{"compound": "Mn6O5F7", "space_group": "P1, #1", "method": "r2SCAN+U shifted to the HSE06 gap", "refractive index at 589 nm (at 45° from b)": 1.92, "refractive index at 589 nm (another way at 45° from b)": 2.94, "refractive index at 589 nm (at 46° from c)": 3.30}
{"compound": "RhPSe", "space_group": "P21/c, #14", "method": "r2SCAN shifted to the HSE06 gap", "refractive index at 589 nm (nearly perpendicular to the bc plane)": 4.64, "refractive index at 589 nm (along b)": 5.03, "refractive index at 589 nm (at 3° from c)": 5.29}
{"compound": "FeSe4O10", "space_group": "Pnc2, #30", "method": "r2SCAN+U shifted to the HSE06 gap", "refractive index at 589 nm (along a)": 1.02, "refractive index at 589 nm (along b)": 1.81, "refractive index at 589 nm (along c)": 1.90}
{"compound": "Ba3FeGe5O14", "space_group": "C2, #5", "method": "r2SCAN+U shifted to the HSE06 gap", "refractive index at 589 nm (nearly perpendicular to the bc plane)": 1.85, "refractive index at 589 nm (along b)": 1.85, "refractive index at 589 nm (at 4° from c)": 1.89}
{"compound": "C14H19NO3S", "space_group": "P-1, #2", "method": "r2SCAN+rVV10 shifted to the HSE06 gap", "refractive index at 589 nm (at 49° from a)": 1.61, "refractive index at 589 nm (at 38° from b)": 1.80, "refractive index at 589 nm (at 41° from a)": 1.82}
{"compound": "C12H10O4S2", "space_group": "P-1, #2", "method": "r2SCAN+rVV10 shifted to the HSE06 gap", "refractive index at 589 nm (at 27° from a)": 1.59, "refractive index at 589 nm (at 31° from b)": 2.02, "refractive index at 589 nm (at 29° from c)": 2.69}
{"compound": "LuHPo", "space_group": "P-6m2, #187", "method": "r2SCAN shifted to the HSE06 gap+SOC", "refractive index at 589 nm (across c)": 3.88, "refractive index at 589 nm (along c)": 4.22}
{"compound": "Rb2Ag2NpS4", "space_group": "C2/m, #12", "method": "r2SCAN+rVV10 shifted to the HSE06 gap", "refractive index at 589 nm (nearly perpendicular to the ab plane)": 2.35, "refractive index at 589 nm (along b)": 2.60, "refractive index at 589 nm (at 10° from a)": 2.89}
{"compound": "RbNa2SnF8", "space_group": "P2/m, #10", "method": "r2SCAN shifted to the HSE06 gap", "refractive index at 589 nm (at 9° from c)": 1.36, "refractive index at 589 nm (along b)": 1.36, "refractive index at 589 nm (nearly perpendicular to the bc plane)": 1.49}
{"compound": "Nd2TeO6", "space_group": "P212121, #19", "method": "r2SCAN shifted to the HSE06 gap", "refractive index at 589 nm (along a)": 1.94, "refractive index at 589 nm (along b)": 1.92, "refractive index at 589 nm (along c)": 1.94}
{"compound": "Zn3I2Cl4", "space_group": "P-4m2", "method": "r2SCAN+rVV10 shifted to the HSE06 gap", "refractive index at 589 nm (across c)": 1.97, "refractive index at 589 nm (along c)": 1.98}
{"compound": "SbSiTe3", "space_group": "R-3, #148", "method": "r2SCAN+rVV10 shifted to the HSE06 gap", "refractive index at 589 nm (across c)": 4.59, "refractive index at 589 nm (along c)": 4.79}
{"compound": "YAlO3 (yttrium orthoaluminate)", "space_group": "Imma, #74", "method": "r2SCAN shifted to the HSE06 gap", "refractive index at 589 nm (along a)": 1.94, "refractive index at 589 nm (along b)": 1.91, "refractive index at 589 nm (along c)": 1.97, "measured": "YAlO3 (Pnma): refractive index = 1.95, refractive index = 1.95 (298 K, Ce-activated)"}
{"compound": "Cd3AsI2Br", "space_group": "Pm, #6", "method": "r2SCAN+rVV10 shifted to the HSE06 gap", "refractive index at 589 nm (at 16° from a)": 2.46, "refractive index at 589 nm (at 17° from c)": 2.58, "refractive index at 589 nm (along b)": 2.62}
{"compound": "CaSeO3 (calcium selenite)", "space_group": "P21/c, #14", "method": "r2SCAN+rVV10 shifted to the HSE06 gap", "refractive index at 589 nm (nearly perpendicular to the bc plane)": 1.69, "refractive index at 589 nm (along b)": 1.77, "refractive index at 589 nm (at 9° from c)": 1.82}
{"compound": "MnVO4", "space_group": "Imma, #74", "method": "r2SCAN+U shifted to the HSE06 gap", "refractive index at 589 nm (along a)": 2.82, "refractive index at 589 nm (along b)": 2.61, "refractive index at 589 nm (along c)": 2.30}